Relaxed structures from a DFT study of Cu substituting for Ru at the coincidence interface of RuAl(110) with Ta-terminated WC-type TaN(0001)

They can include metastable forms and reference structures, such as a clean host or a free molecule. Learned potentials proposed many of the starting structures, and made any amorphous part.

A periodic cell (Al72CuN60Ru71Ta80), relaxed in r2SCAN with the first 64 atoms held:
284
Lattice="5.9655 8.4365 0 -11.931 8.4365 0 0.6049 -0.4314 24.0188" pbc="T T T"
Ru -0.198 3.877 0.05
Ru 2.674 3.873 0.046
Ru -9.371 7.977 0.029
Ru 2.785 8.096 0.05
Ru 5.657 8.091 0.046
Ru -6.388 12.195 0.029
Ru -3.021 3.96 0.136
Ru -6.536 7.944 0.085
Ru -0.039 8.178 0.136
Ru -3.553 12.163 0.085
Al -7.869 5.762 0.229
Al -4.887 9.981 0.229
Al 1.196 1.733 0.281
Al -4.742 5.963 0.293
Al 4.179 5.951 0.281
Al -1.648 6.105 0.28
Al -1.759 10.181 0.293
Al 1.334 10.323 0.28
Al -1.744 1.773 0.514
Al 1.239 5.992 0.514
Al -7.832 10.123 0.498
Al -4.849 14.341 0.498
N -7.121 5.087 20.329
N -4.138 9.305 20.329
N 0.288 2.91 20.411
N 2.993 4.179 20.408
N -2.124 4.574 20.388
N 0.577 5.854 20.417
N -4.454 6.329 20.361
N -9.497 6.762 20.38
N 3.271 7.128 20.411
N -1.829 7.568 20.38
N -6.803 8.029 20.374
N 5.976 8.397 20.408
N 0.858 8.792 20.388
N -9.223 9.69 20.395
N 3.56 10.072 20.417
N -1.472 10.547 20.361
N -6.514 10.981 20.38
N 1.154 11.786 20.38
N -3.82 12.247 20.374
N -6.24 13.908 20.395
Ta -5.48 4.962 21.841
Ta -7.744 6.663 21.811
Ta -5.074 7.925 21.828
Ta -2.498 9.18 21.841
Ta -4.761 10.881 21.811
Ta -2.091 12.143 21.828
Ta -0.699 1.495 21.908
Ta 2.005 2.802 21.868
Ta -3.192 3.158 21.86
Ta -0.463 4.375 21.855
Ta 2.284 5.713 21.908
Ta -2.798 6.119 21.855
Ta 4.987 7.02 21.868
Ta -0.21 7.376 21.86
Ta -10.173 8.265 21.854
Ta 2.52 8.593 21.855
Ta -7.499 9.578 21.879
Ta 0.185 10.337 21.855
Ta -7.19 12.484 21.854
Ta -4.517 13.796 21.879
Ru -2.602 7.623 24.012
Ru 0.381 11.841 24.012
Al -4.744 3.881 2.29
Ru -6.283 5.933 2.281
Ru -3.244 5.971 2.321
Al -10.755 8.016 2.329
Al -4.767 8.025 2.257
Al -1.762 8.101 2.292
Al 4.181 8.095 2.345
Ru -6.265 10.117 2.336
Ru -3.301 10.157 2.285
Ru -0.261 10.19 2.321
Al -7.776 12.235 2.338
Al -1.795 12.242 2.273
Ru -3.283 14.334 2.336
Ru -0.246 1.738 2.412
Al -1.721 3.861 2.391
Al 1.209 3.879 2.361
Ru -0.291 5.99 2.385
Ru 2.734 5.951 2.413
Al -7.823 8.03 2.356
Al 1.26 8.078 2.39
Ru -9.311 10.164 2.389
Ru 2.69 10.207 2.384
Al -4.836 12.249 2.365
Ru -6.327 14.381 2.391
Ru -3.275 3.852 4.45
Al -7.751 5.934 4.447
Al -4.773 5.939 4.435
Ru -9.264 8.044 4.434
Ru -6.24 8.038 4.386
Ru -3.277 8.052 4.416
Ru 5.655 8.06 4.435
Al -1.793 10.163 4.435
Ru -6.281 12.264 4.439
Ru -3.275 12.261 4.419
Ru -0.295 12.269 4.414
Al -1.784 1.747 4.512
Al 1.191 1.736 4.544
Ru 2.687 3.835 4.469
Ru -0.292 3.858 4.482
Al -1.787 5.961 4.504
Al 1.204 5.96 4.513
Al 4.166 5.951 4.54
Ru -0.292 8.07 4.454
Ru 2.687 8.076 4.481
Al -7.756 10.148 4.465
Al -4.769 10.155 4.452
Al 1.195 10.179 4.504
Al -4.774 14.371 4.468
Al -7.713 8.043 6.426
Al -4.772 3.825 6.549
Al -4.795 8.04 6.531
Al -10.766 8.064 6.488
Al -4.771 12.273 6.499
Al -1.799 12.26 6.535
Ru -0.306 1.746 6.619
Al 1.2 3.841 6.573
Al -1.8 3.851 6.601
Ru -6.277 5.924 6.556
Ru -3.295 5.94 6.588
Ru -0.292 5.954 6.623
Ru 2.675 5.964 6.622
Al -1.793 8.041 6.556
Al 1.187 8.069 6.61
Al 4.178 8.068 6.562
Ru -9.222 10.126 6.621
Ru -3.292 10.144 6.557
Ru -6.268 10.157 6.566
Ru -0.311 10.156 6.589
Ru 2.689 10.176 6.624
Al -7.752 12.281 6.558
Ru -6.243 14.396 6.586
Ru -3.273 14.41 6.593
Al -4.859 5.919 8.645
Ru -6.423 8.045 8.641
Cu -9.188 8.05 8.561
Al -1.869 10.129 8.649
Ru -6.216 12.276 8.638
Ru -3.342 12.265 8.637
Al 1.223 1.801 8.659
Ru -3.312 3.834 8.744
Ru -0.284 3.888 8.721
Ru 2.688 3.87 8.681
Al -7.746 5.851 8.678
Al -1.817 5.929 8.743
Al 4.244 5.971 8.665
Ru -3.315 8.006 8.67
Ru -0.332 8.05 8.747
Ru 2.727 8.086 8.726
Ru 5.729 8.093 8.657
Al -4.801 10.12 8.671
Al 1.189 10.125 8.746
Al -7.718 10.242 8.697
Ru -0.297 12.203 8.672
Al -4.77 14.379 8.682
Al -1.765 1.775 8.758
Al 1.215 5.999 8.761
Al -4.88 8.011 10.502
Al -10.684 8.1 10.527
Al -1.861 12.216 10.518
Al -7.716 12.322 10.543
Al -1.774 3.863 10.745
Al 1.216 8.077 10.739
Al -4.772 12.271 10.748
Al -4.888 3.643 10.791
Al 1.306 4.004 10.763
Al -1.927 7.871 10.783
Al -7.742 8.057 10.797
Al 4.322 8.205 10.755
Ru -0.045 1.845 10.902
Ru -3.571 5.843 10.928
Ru 2.937 6.07 10.913
Ru -0.578 10.048 10.933
Ru -6.401 5.857 10.987
Ru -0.242 5.954 11.041
Ru -3.417 10.075 10.987
Ru -9.172 10.186 10.974
Ru -6.288 10.197 10.98
Ru 2.762 10.156 11.04
Ru -6.153 14.426 10.98
Ru -3.298 14.426 10.962
Ta -5.114 7.897 13.147
Ta -10.237 8.252 13.145
Ta -0.8 1.47 13.206
Ta 1.94 2.695 13.195
Ta -3.089 3.265 13.211
Ta -0.409 4.423 13.206
Ta -5.353 4.969 13.221
Ta 2.186 5.685 13.213
Ta -2.685 6.224 13.204
Ta -7.782 6.578 13.192
Ta 4.91 6.913 13.206
Ta -0.107 7.48 13.209
Ta 2.574 8.643 13.203
Ta -2.374 9.189 13.221
Ta -7.537 9.569 13.187
Ta 0.3 10.441 13.208
Ta -4.799 10.806 13.184
Ta -2.126 12.109 13.153
Ta -7.251 12.481 13.16
Ta -4.546 13.779 13.175
N -6.831 8.013 14.638
N 5.952 8.388 14.646
N -4.124 9.297 14.649
N -9.252 9.668 14.645
N -6.545 10.942 14.642
N -3.848 12.23 14.641
N -6.266 13.888 14.648
N -3.562 15.158 14.639
N 0.267 2.882 14.674
N -4.732 3.39 14.709
N 2.97 4.172 14.654
N -2.065 4.629 14.689
N -7.105 5.077 14.651
N 0.559 5.87 14.682
N -4.413 6.34 14.654
N 3.248 7.101 14.679
N -1.751 7.608 14.707
N 0.917 8.847 14.69
N 3.542 10.087 14.681
N -1.429 10.557 14.656
Ta -0.703 1.502 16.095
Ta 1.983 2.776 16.084
Ta -3.068 3.216 16.101
Ta -0.396 4.461 16.099
Ta -5.441 4.925 16.087
Ta 2.279 5.721 16.099
Ta -2.759 6.182 16.092
Ta -7.834 6.609 16.067
Ta 4.966 6.995 16.086
Ta -0.086 7.434 16.1
Ta -5.142 7.881 16.055
Ta -10.24 8.266 16.061
Ta 2.586 8.68 16.099
Ta -2.459 9.143 16.086
Ta -7.545 9.546 16.071
Ta 0.224 10.4 16.094
Ta -4.851 10.827 16.066
Ta -2.159 12.098 16.057
Ta -7.257 12.485 16.065
Ta -4.562 13.765 16.069
N 0.297 2.91 17.539
N 2.987 4.186 17.533
N -2.082 4.612 17.537
N -7.139 5.061 17.505
N 0.599 5.867 17.542
N -4.455 6.329 17.515
N -9.533 6.738 17.511
N 3.279 7.129 17.541
N -1.778 7.579 17.531
N -6.837 8.018 17.506
N 5.97 8.404 17.531
N 0.901 8.831 17.537
N -4.157 9.279 17.504
N -9.236 9.677 17.52
N 3.582 10.086 17.542
N -1.473 10.547 17.515
N -6.55 10.956 17.512
N 1.205 11.797 17.531
N -3.854 12.236 17.506
N -6.252 13.896 17.521
Ta -7.83 6.616 18.94
Ta -5.144 7.881 18.943
Ta -4.848 10.834 18.94
Ta -2.161 12.099 18.943
Ta -0.7 1.506 18.995
Ta 1.993 2.782 18.975
Ta -3.087 3.194 18.977
Ta -0.404 4.459 18.982
Ta -5.45 4.919 18.954
Ta 2.282 5.724 18.996
Ta -2.779 6.162 18.966
Ta 4.976 7 18.975
Ta -0.105 7.412 18.977
Ta -10.228 8.283 18.964
Ta 2.579 8.678 18.982
Ta -2.468 9.137 18.954
Ta -7.534 9.562 18.968
Ta 0.204 10.38 18.966
Ta -7.245 12.502 18.964
Ta -4.551 13.78 18.968

A periodic cell (Al72CuN60Ru71Ta80), relaxed in r2SCAN with the first 64 atoms held:
284
Lattice="5.9655 8.4365 0 -11.931 8.4365 0 0.6049 -0.4314 24.0188" pbc="T T T"
Ru -0.198 3.877 0.05
Ru 2.674 3.873 0.046
Ru -9.371 7.977 0.029
Ru 2.785 8.096 0.05
Ru 5.657 8.091 0.046
Ru -6.388 12.195 0.029
Ru -3.021 3.96 0.136
Ru -6.536 7.944 0.085
Ru -0.039 8.178 0.136
Ru -3.553 12.163 0.085
Al -7.869 5.762 0.229
Al -4.887 9.981 0.229
Al 1.196 1.733 0.281
Al -4.742 5.963 0.293
Al 4.179 5.951 0.281
Al -1.648 6.105 0.28
Al -1.759 10.181 0.293
Al 1.334 10.323 0.28
Al -1.744 1.773 0.514
Al 1.239 5.992 0.514
Al -7.832 10.123 0.498
Al -4.849 14.341 0.498
N -7.121 5.087 20.329
N -4.138 9.305 20.329
N 0.288 2.91 20.411
N 2.993 4.179 20.408
N -2.124 4.574 20.388
N 0.577 5.854 20.417
N -4.454 6.329 20.361
N -9.497 6.762 20.38
N 3.271 7.128 20.411
N -1.829 7.568 20.38
N -6.803 8.029 20.374
N 5.976 8.397 20.408
N 0.858 8.792 20.388
N -9.223 9.69 20.395
N 3.56 10.072 20.417
N -1.472 10.547 20.361
N -6.514 10.981 20.38
N 1.154 11.786 20.38
N -3.82 12.247 20.374
N -6.24 13.908 20.395
Ta -5.48 4.962 21.841
Ta -7.744 6.663 21.811
Ta -5.074 7.925 21.828
Ta -2.498 9.18 21.841
Ta -4.761 10.881 21.811
Ta -2.091 12.143 21.828
Ta -0.699 1.495 21.908
Ta 2.005 2.802 21.868
Ta -3.192 3.158 21.86
Ta -0.463 4.375 21.855
Ta 2.284 5.713 21.908
Ta -2.798 6.119 21.855
Ta 4.987 7.02 21.868
Ta -0.21 7.376 21.86
Ta -10.173 8.265 21.854
Ta 2.52 8.593 21.855
Ta -7.499 9.578 21.879
Ta 0.185 10.337 21.855
Ta -7.19 12.484 21.854
Ta -4.517 13.796 21.879
Ru -2.602 7.623 24.012
Ru 0.381 11.841 24.012
Al -4.749 3.885 2.279
Ru -6.285 5.938 2.283
Ru -3.244 5.977 2.321
Al -10.758 8.023 2.336
Al -4.776 8.026 2.27
Al -1.757 8.103 2.292
Ru -6.263 10.121 2.336
Ru -3.302 10.156 2.283
Ru -0.262 10.192 2.323
Al -7.764 12.242 2.324
Al -1.795 12.244 2.268
Ru -3.282 14.339 2.337
Ru -0.245 1.742 2.41
Al -1.718 3.866 2.386
Al 1.206 3.884 2.353
Ru -0.29 5.994 2.384
Ru 2.737 5.962 2.411
Al -7.82 8.035 2.362
Al 1.26 8.084 2.393
Al 4.192 8.103 2.36
Ru -9.309 10.169 2.391
Ru 2.693 10.211 2.386
Al -4.837 12.255 2.364
Ru -6.325 14.392 2.392
Ru -3.287 3.86 4.428
Ru 2.706 3.852 4.438
Al -7.756 5.942 4.449
Al -4.773 5.954 4.435
Ru -6.256 8.046 4.41
Ru -9.267 8.054 4.438
Ru -3.273 8.059 4.414
Al -4.77 10.158 4.449
Al -1.786 10.166 4.433
Ru -6.281 12.271 4.441
Ru -3.272 12.263 4.413
Ru -0.297 12.28 4.411
Al -1.778 1.757 4.52
Al 1.189 1.752 4.542
Ru -0.289 3.867 4.478
Al -1.782 5.965 4.51
Al 1.204 5.97 4.517
Al 4.176 5.972 4.541
Ru -0.291 8.07 4.459
Ru 2.693 8.086 4.481
Ru 5.673 8.075 4.466
Al -7.754 10.156 4.465
Al 1.193 10.183 4.504
Al -4.775 14.377 4.464
Al -4.774 3.84 6.542
Al -1.829 3.861 6.538
Al 1.24 3.861 6.507
Al -7.758 8.058 6.489
Al -4.778 8.05 6.525
Al -4.773 12.275 6.498
Al -1.791 12.269 6.535
Ru -6.275 5.939 6.552
Ru -3.29 5.948 6.589
Ru 2.681 5.98 6.623
Al -1.782 8.044 6.557
Al -10.729 8.089 6.56
Al 1.184 8.074 6.607
Al 4.183 8.094 6.569
Ru -9.224 10.189 6.586
Ru -6.264 10.167 6.565
Ru -3.287 10.154 6.551
Ru -0.308 10.164 6.589
Ru 2.687 10.193 6.627
Al -7.757 12.303 6.56
Ru -6.24 14.409 6.587
Ru -3.283 14.385 6.564
Ru -0.294 1.804 6.658
Ru -0.287 5.922 6.668
Al -4.841 5.939 8.639
Ru -9.188 8.047 8.641
Ru -6.329 8.06 8.623
Al -1.856 10.156 8.643
Ru -6.229 12.288 8.634
Ru -3.342 12.275 8.631
Al 1.295 1.705 8.671
Ru -3.255 3.855 8.732
Cu -0.255 3.883 8.687
Ru 2.61 3.888 8.692
Al -7.761 5.906 8.672
Al -1.832 5.98 8.737
Al 4.235 5.981 8.661
Ru -3.299 8.039 8.667
Ru 2.719 8.107 8.723
Ru 5.672 8.118 8.675
Al -4.793 10.147 8.672
Al -7.745 10.212 8.688
Al 1.187 10.152 8.745
Ru -0.287 12.237 8.678
Al -4.757 14.426 8.691
Al -1.798 1.759 8.752
Al 1.243 6.054 8.765
Ru -0.324 8.06 8.753
Al -4.858 8.037 10.512
Al -10.709 8.129 10.541
Al -1.863 12.247 10.514
Al -7.728 12.332 10.525
Al -7.742 8.065 10.747
Al 1.223 8.121 10.739
Al -4.771 12.29 10.74
Al -4.868 3.668 10.78
Al -1.808 3.91 10.777
Al 1.374 4.035 10.847
Al -1.917 7.898 10.778
Al 4.322 8.235 10.775
Ru -0.096 1.964 10.864
Ru -3.552 5.873 10.912
Ru 2.928 6.1 10.914
Ru -0.577 10.076 10.927
Ru -6.381 5.868 10.992
Ru -0.226 5.97 11.011
Ru -3.409 10.098 10.991
Ru -9.162 10.201 10.987
Ru -6.281 10.215 10.98
Ru 2.773 10.188 11.03
Ru -6.171 14.433 10.987
Ru -3.291 14.427 10.986
Ta -5.106 7.895 13.149
Ta -0.785 1.458 13.193
Ta 1.927 2.683 13.219
Ta -3.087 3.254 13.216
Ta -0.415 4.415 13.207
Ta -5.357 4.969 13.221
Ta 2.187 5.681 13.218
Ta -2.682 6.215 13.204
Ta -7.785 6.587 13.182
Ta 4.906 6.907 13.211
Ta -0.108 7.466 13.195
Ta -10.242 8.243 13.158
Ta 2.573 8.639 13.202
Ta -2.371 9.187 13.221
Ta -7.542 9.561 13.179
Ta 0.302 10.438 13.204
Ta -4.804 10.806 13.18
Ta -2.123 12.113 13.151
Ta -7.266 12.468 13.152
Ta -4.561 13.779 13.178
N -7.106 5.078 14.648
N -6.831 8.013 14.638
N -4.123 9.298 14.645
N -6.549 10.938 14.639
N -3.849 12.23 14.638
N -6.272 13.882 14.65
N -3.564 15.155 14.64
N 0.262 2.879 14.677
N -4.734 3.386 14.71
N 2.964 4.165 14.656
N -2.066 4.623 14.691
N 0.558 5.864 14.681
N -4.412 6.338 14.652
N 3.245 7.099 14.68
N -1.75 7.604 14.703
N 5.949 8.381 14.653
N 0.915 8.841 14.685
N -9.252 9.662 14.653
N 3.546 10.083 14.675
N -1.43 10.556 14.653
Ta -0.705 1.498 16.094
Ta 1.982 2.772 16.09
Ta -3.069 3.212 16.101
Ta -0.398 4.458 16.099
Ta -5.441 4.923 16.086
Ta 2.277 5.717 16.1
Ta -2.759 6.18 16.091
Ta -7.834 6.607 16.065
Ta 4.964 6.991 16.088
Ta -0.087 7.431 16.097
Ta -5.141 7.879 16.054
Ta -10.242 8.262 16.066
Ta 2.585 8.677 16.097
Ta -2.459 9.142 16.084
Ta -7.545 9.543 16.071
Ta 0.223 10.398 16.091
Ta -4.852 10.825 16.064
Ta -2.159 12.097 16.055
Ta -7.259 12.481 16.064
Ta -4.563 13.761 16.07
N 0.294 2.908 17.541
N 2.986 4.184 17.534
N -2.083 4.611 17.537
N -7.14 5.06 17.504
N 0.597 5.866 17.542
N -4.455 6.328 17.514
N 3.277 7.127 17.541
N -1.778 7.577 17.529
N -6.836 8.016 17.506
N 5.969 8.402 17.533
N 0.9 8.829 17.535
N -4.157 9.278 17.503
N -9.236 9.675 17.523
N 3.581 10.083 17.541
N -1.473 10.546 17.514
N -6.551 10.954 17.511
N 1.205 11.795 17.53
N -3.854 12.234 17.506
N -6.253 13.893 17.522
N -3.568 15.172 17.512
Ta -7.83 6.615 18.94
Ta -5.144 7.88 18.942
Ta -4.848 10.833 18.939
Ta -2.161 12.098 18.942
Ta -0.701 1.504 18.995
Ta 1.992 2.78 18.977
Ta -3.088 3.193 18.977
Ta -0.405 4.458 18.982
Ta -5.45 4.918 18.953
Ta 2.282 5.723 18.996
Ta -2.779 6.161 18.965
Ta 4.975 6.999 18.976
Ta -0.105 7.412 18.976
Ta -10.228 8.282 18.965
Ta 2.578 8.677 18.982
Ta -2.468 9.136 18.953
Ta -7.534 9.561 18.968
Ta 0.204 10.379 18.965
Ta -7.245 12.501 18.965
Ta -4.551 13.779 18.968

A periodic cell (Al72CuN60Ru71Ta80), relaxed in r2SCAN with the first 64 atoms held:
284
Lattice="5.9655 8.4365 0 -11.931 8.4365 0 0.6049 -0.4314 24.0188" pbc="T T T"
Ru -0.198 3.877 0.05
Ru 2.674 3.873 0.046
Ru -9.371 7.977 0.029
Ru 2.785 8.096 0.05
Ru 5.657 8.091 0.046
Ru -6.388 12.195 0.029
Ru -3.021 3.96 0.136
Ru -6.536 7.944 0.085
Ru -0.039 8.178 0.136
Ru -3.553 12.163 0.085
Al -7.869 5.762 0.229
Al -4.887 9.981 0.229
Al 1.196 1.733 0.281
Al -4.742 5.963 0.293
Al 4.179 5.951 0.281
Al -1.648 6.105 0.28
Al -1.759 10.181 0.293
Al 1.334 10.323 0.28
Al -1.744 1.773 0.514
Al 1.239 5.992 0.514
Al -7.832 10.123 0.498
Al -4.849 14.341 0.498
N -7.121 5.087 20.329
N -4.138 9.305 20.329
N 0.288 2.91 20.411
N 2.993 4.179 20.408
N -2.124 4.574 20.388
N 0.577 5.854 20.417
N -4.454 6.329 20.361
N -9.497 6.762 20.38
N 3.271 7.128 20.411
N -1.829 7.568 20.38
N -6.803 8.029 20.374
N 5.976 8.397 20.408
N 0.858 8.792 20.388
N -9.223 9.69 20.395
N 3.56 10.072 20.417
N -1.472 10.547 20.361
N -6.514 10.981 20.38
N 1.154 11.786 20.38
N -3.82 12.247 20.374
N -6.24 13.908 20.395
Ta -5.48 4.962 21.841
Ta -7.744 6.663 21.811
Ta -5.074 7.925 21.828
Ta -2.498 9.18 21.841
Ta -4.761 10.881 21.811
Ta -2.091 12.143 21.828
Ta -0.699 1.495 21.908
Ta 2.005 2.802 21.868
Ta -3.192 3.158 21.86
Ta -0.463 4.375 21.855
Ta 2.284 5.713 21.908
Ta -2.798 6.119 21.855
Ta 4.987 7.02 21.868
Ta -0.21 7.376 21.86
Ta -10.173 8.265 21.854
Ta 2.52 8.593 21.855
Ta -7.499 9.578 21.879
Ta 0.185 10.337 21.855
Ta -7.19 12.484 21.854
Ta -4.517 13.796 21.879
Ru -2.602 7.623 24.012
Ru 0.381 11.841 24.012
Al -4.735 3.88 2.284
Al 1.221 3.879 2.345
Ru -6.282 5.93 2.283
Ru -3.24 5.973 2.319
Al -10.755 8.015 2.335
Al -4.774 8.02 2.27
Al -1.756 8.097 2.292
Ru -6.262 10.116 2.336
Ru -3.299 10.143 2.285
Ru -0.259 10.19 2.32
Al -7.771 12.235 2.334
Al -1.803 12.237 2.256
Ru -3.28 14.334 2.336
Ru -0.242 1.737 2.411
Al -1.719 3.861 2.385
Ru -0.288 5.987 2.386
Ru 2.741 5.96 2.412
Al -7.813 8.029 2.362
Al 1.266 8.079 2.394
Al 4.193 8.096 2.358
Ru -9.306 10.16 2.391
Ru 2.695 10.205 2.384
Al -4.83 12.245 2.364
Ru -6.323 14.378 2.392
Ru -3.265 3.849 4.445
Al -4.765 5.934 4.436
Ru -9.258 8.041 4.434
Ru -6.246 8.034 4.413
Ru -3.272 8.044 4.416
Al -4.762 10.146 4.449
Al -1.787 10.152 4.435
Ru -6.276 12.26 4.438
Ru -3.267 12.253 4.415
Ru -0.305 12.267 4.385
Al -1.776 1.747 4.519
Al 1.197 1.732 4.539
Ru 2.699 3.838 4.46
Ru -0.267 3.856 4.457
Al -7.748 5.932 4.45
Al -1.78 5.956 4.51
Al 1.215 5.967 4.513
Al 4.174 5.958 4.539
Ru -0.284 8.067 4.452
Ru 2.699 8.083 4.488
Ru 5.676 8.058 4.462
Al -7.747 10.145 4.462
Al 1.203 10.179 4.507
Al -4.766 14.365 4.463
Al -4.811 3.827 6.475
Al -1.745 3.849 6.535
Al -7.745 8.039 6.489
Al -4.762 8.027 6.533
Al -1.785 8.03 6.548
Al -4.763 12.26 6.498
Al -1.771 12.251 6.53
Ru -0.294 1.745 6.621
Al 1.204 3.845 6.564
Ru -6.261 5.923 6.556
Ru -3.284 5.893 6.624
Ru -0.28 5.952 6.627
Ru 2.69 5.965 6.622
Al -10.715 8.065 6.551
Al 1.205 8.073 6.605
Al 4.178 8.079 6.576
Ru -6.251 10.146 6.564
Ru -3.28 10.14 6.556
Ru -0.299 10.149 6.59
Ru -9.211 10.171 6.58
Al -7.737 12.283 6.562
Ru -6.234 14.392 6.579
Ru -3.27 14.364 6.565
Ru 2.693 10.224 6.668
Ru -9.177 8.043 8.629
Ru -6.317 8.057 8.632
Al -1.84 10.131 8.646
Ru -6.197 12.265 8.637
Ru -3.307 12.253 8.628
Al 1.268 1.733 8.655
Cu -3.312 3.821 8.691
Ru -0.317 3.85 8.717
Ru 2.683 3.866 8.676
Al -7.745 5.897 8.672
Al -1.764 5.936 8.74
Al -4.862 5.969 8.653
Al 4.25 5.952 8.66
Ru -3.272 7.991 8.674
Ru -0.321 8.035 8.737
Ru 2.719 8.08 8.737
Ru 5.695 8.065 8.665
Al -4.769 10.119 8.677
Al -7.73 10.201 8.687
Ru -0.207 12.221 8.688
Al -4.733 14.396 8.685
Al -1.734 1.712 8.754
Al 1.214 5.976 8.761
Al 1.159 10.077 8.752
Al -4.822 7.989 10.521
Al -10.675 8.076 10.527
Al -1.828 12.223 10.509
Al -7.706 12.303 10.531
Al 1.203 8.035 10.741
Al -7.735 8.056 10.748
Al -4.741 12.267 10.74
Al -1.739 3.812 10.775
Al 1.311 3.976 10.759
Al -1.9 7.863 10.791
Al 4.326 8.181 10.755
Ru -0.052 1.821 10.895
Al -4.91 3.63 10.852
Ru -3.482 5.753 10.879
Ru 2.94 6.052 10.909
Ru -0.549 10.043 10.925
Ru -6.357 5.869 10.981
Ru -0.259 5.917 11.032
Ru -3.39 10.069 10.985
Ru 2.748 10.136 11.014
Ru -9.151 10.191 10.991
Ru -6.261 10.192 10.982
Ru -6.156 14.402 10.991
Ru -3.267 14.401 10.977
Ta -2.129 12.113 13.149
Ta -0.799 1.477 13.208
Ta 1.925 2.699 13.208
Ta -3.106 3.276 13.212
Ta -0.411 4.437 13.212
Ta -5.361 4.977 13.232
Ta 2.179 5.694 13.208
Ta -2.697 6.232 13.197
Ta -7.788 6.585 13.183
Ta 4.906 6.916 13.207
Ta -0.117 7.487 13.213
Ta -5.121 7.894 13.152
Ta -10.247 8.257 13.151
Ta 2.57 8.661 13.191
Ta -2.378 9.187 13.222
Ta -7.545 9.563 13.177
Ta 0.291 10.446 13.216
Ta -4.804 10.806 13.182
Ta -7.263 12.475 13.153
Ta -4.559 13.778 13.175
N -6.837 8.017 14.639
N 5.944 8.392 14.649
N -4.128 9.301 14.648
N -9.258 9.671 14.646
N -6.551 10.942 14.638
N -3.853 12.233 14.638
N -6.275 13.889 14.645
N -3.569 15.16 14.637
N 0.259 2.886 14.678
N -4.739 3.393 14.712
N 2.962 4.175 14.65
N -2.074 4.636 14.686
N -7.112 5.08 14.651
N 0.553 5.874 14.684
N -4.421 6.344 14.661
N 3.241 7.107 14.673
N -1.755 7.609 14.708
N 0.912 8.849 14.688
N 3.538 10.094 14.68
N -1.435 10.559 14.658
Ta -0.708 1.505 16.096
Ta 1.979 2.778 16.087
Ta -3.072 3.219 16.101
Ta -0.402 4.464 16.101
Ta -5.446 4.928 16.09
Ta 2.275 5.723 16.097
Ta -2.763 6.186 16.092
Ta -7.839 6.611 16.065
Ta 4.961 6.997 16.085
Ta -0.089 7.436 16.101
Ta -5.146 7.884 16.057
Ta -10.245 8.268 16.062
Ta 2.582 8.682 16.097
Ta -2.463 9.146 16.087
Ta -7.549 9.548 16.07
Ta 0.22 10.403 16.096
Ta -4.855 10.829 16.065
Ta -2.163 12.101 16.056
Ta -7.262 12.486 16.062
Ta -4.566 13.766 16.069
N 0.293 2.912 17.54
N 2.984 4.188 17.532
N -2.085 4.615 17.537
N -7.143 5.063 17.505
N 0.596 5.869 17.542
N -4.458 6.331 17.516
N -9.536 6.74 17.511
N 3.276 7.131 17.539
N -1.781 7.58 17.531
N -6.84 8.02 17.506
N 5.967 8.406 17.532
N 0.899 8.832 17.537
N -4.16 9.281 17.504
N -9.239 9.679 17.521
N 3.579 10.087 17.541
N -1.476 10.549 17.515
N -6.553 10.958 17.511
N 1.203 11.798 17.532
N -3.857 12.238 17.506
N -6.256 13.897 17.52
Ta -7.832 6.617 18.94
Ta -5.146 7.882 18.943
Ta -4.849 10.835 18.94
Ta -2.163 12.1 18.943
Ta -0.702 1.506 18.995
Ta 1.991 2.782 18.975
Ta -3.089 3.195 18.977
Ta -0.406 4.46 18.982
Ta -5.452 4.92 18.955
Ta 2.281 5.725 18.995
Ta -2.78 6.163 18.966
Ta 4.974 7.001 18.975
Ta -0.106 7.413 18.977
Ta -10.229 8.284 18.964
Ta 2.577 8.678 18.982
Ta -2.469 9.138 18.954
Ta -7.535 9.563 18.968
Ta 0.203 10.381 18.967
Ta -7.247 12.502 18.964
Ta -4.553 13.781 18.968
